DFT results

Q: What does r2SCAN give for Va_V (q = 0) in A15 CoV3 (under vanadium-rich conditions)?
A: The E_form is 3.26 eV.